{"compound": "Ti5S8 (titanium sulfide)", "space_group": "#6", "method": "r²SCAN+rVV10", "bulk modulus K [GPa]": 54}